Computed values

Compound	Space group	System	lab value	Theory	Remark	Result
PtSe₂	-	2D sheet, +1.2% in-plane uniaxial strain perpendicular to the shortest lattice vector	-	PBE	doubtful	hole conductivity effective mass (directional harmonic mean) 4.525 m_0
CrHI	#194	with the lattice vectors of VHI	-	PBE	-	average DOS within approximately ±0.2 eV of the Fermi level 0.261 states/eV per atom; spin polarization near E_F 100 %; largest single-site spin moment (m_max) 3.421 Bohr magnetons
Mo₂SeS₃	-	2D sheet, uniaxial strain of +2.4% parallel to the shortest primitive vector, no Poisson relaxation	-	HSE06@PBE	-	calculated minimum direct band gap 2.149 eV
CaGaAl₂As	#156	uniaxial strain ∥ [0001]: -3%	-	PW91	-	atomic volume 22 Å^3/atom
NbReS₂Se₂	#187	uniaxial strain ∥ [11̄00]: -1%	-	r2SCAN+D3(BJ)	-	average DOS within approximately ±0.2 eV of the Fermi level 0.668 states/eV per atom; strain energy 0.420 meV/atom; applied uniaxial stress (σ > 0 for tension) -0.863 GPa
BaTiSe2H2	Pmm2	-	-	PET-OMat-S (machine-learned potential)	-	compression modulus 65 GPa
Mg₂CdSbCl₃	#123	with the lattice vectors of Mg₂CdAsCl₃	-	PET-OMAD-S (machine-learned potential)	-	compression modulus 74 GPa
GaB₃SbAs₃	#160	-	-	PET-OMat-S (machine-learned potential)	-	elastic stiffness constant C44 59.78 GPa; isotropic Poisson ratio (VRH) 0.211; Vickers hardness (empirical model) 10.24 GPa; polycrystalline longitudinal sound velocity 5.891 km s⁻¹; transverse wave speed c_T in a polycrystalline solid 3.564 km s⁻¹; Debye characteristic temperature from elastic data 452.3 K
ZrSi₅N₈	#82	-	-	LDA	-	calculated bandgap energy 3.3 eV
cubic TaC	-	-	Debye temperature 573 K (from elastic constants, per gram-atom basis, average or preferred value)	PET-OMat-S (machine-learned potential)	-	polycrystalline longitudinal sound velocity 6.270 km s⁻¹; transverse wave speed c_T in a polycrystalline solid 3.537 km s⁻¹; Debye characteristic temperature from elastic data 523.2 K
1T-SnSe₂	-	uniaxial strain ∥ [11̄00]: +1.5%	unstrained SnSe2 (CdI2 type (C6), P-3m1): a = 3.811 Å; unstrained SnSe2 (trigonal, P-3m1): density 6.01 g/cm³	PBE+D3(BJ)	-	lattice parameter a 3.876 Å; lattice parameter c 5.955 Å; density 5.983 g/cc; average nearest-neighbour interatomic distance 2.727 Å; min. Se–1NN distance 2.727 Å; longest Se bond length in the first coordination shell 2.746 Å
NiAl	#166	under biaxial strain of +1.6% in the (0001) plane	-	PBEsol	-	average DOS within approximately ±0.2 eV of the Fermi level 0.402 states/eV per atom; mean Fermi speed 6.401 10⁵ m/s
Hf₄TiC₂N₃	#160	-	-	PET-MAD-S 1.6 (machine-learned potential)	-	lowest optical phonon frequency at Γ (imaginary shown as negative) 78.12 cm^-1
Lu2Fe3Si5	Ibam	-	-	PBE	-	density 7.599 g/cc; average nearest-neighbour interatomic distance 2.412 Å; lattice parameter a 9.235 Å; b lattice parameter 11.70 Å; lattice parameter c 5.324 Å; avg. 1NN shell distance (Fe site) 2.369 Å
HgZnSeTe	R3m	-	-	PBE	doubtful	elastic stiffness constant C44 15.20 GPa; isotropic Poisson ratio (VRH) 0.339; polycrystalline longitudinal sound velocity 3.157 km s⁻¹; transverse wave speed c_T in a polycrystalline solid 1.557 km s⁻¹; Debye characteristic temperature from elastic data 166.9 K
In2Ga	P-62m	-	-	rev-vdW-DF2	-	atomic volume 25 Å^3/atom